Simulation summary

CsCuF₃ in I4/mcm, tetragonal by PET-MAD-S 1.6 (machine-learned potential) -> volume 16.3 Å³/atom
In2Ga4PSb5 in P3m1, neutral Sb-on-Ga antisite (site 2 of 4), 48-atom cell by r2SCAN (remark: doubtful) -> calculated gap between filled and empty levels 0.000 eV
Ba₂Bi₂S₅(100) slab in C2/m, monoclinic, 11.8 Å thick by HSE06 -> surface energy 0.22 J/m2
hafnium disulfide, 2D slab by PBEsol -> ionization potential 6.30 eV
ordered Ga₀.₅Al₀.₅As₀.₂₅Sb₀.₇₅ in P1, triclinic, neutral gallium-on-aluminum antisite (next to 1 As and 3 Sb), 32-site supercell, all Δμ = 0 relative to the elemental phases by PET-OMat-S+D3(BJ) (machine-learned potential) -> formation energy 0.00 eV
Hg₃STe₂(100) slab in Cmc2₁, orthorhombic, 13.4 Å thick by LDA -> calculated smallest direct gap 0.718 eV
h-tungsten trioxide in P6/mmm, hexagonal, hafnium incorporated on the tungsten sublattice, doped with 16.7% hafnium by LDA (remark: doubtful: the moment doesn't fit the electron count, so bands are partly filled on this k-mesh) -> net spin moment of the cell 1.018 μB, largest spin moment on one atom 0.057 μB
ordered Sc₂Cd₀.₅Zn₀.₅O₄ in F-43m, cubic, neutral hydrogen at an interstitial site, 28-site supercell, all Δμ = 0 relative to the elemental phases by PBEsol -> formation energy 1.79 eV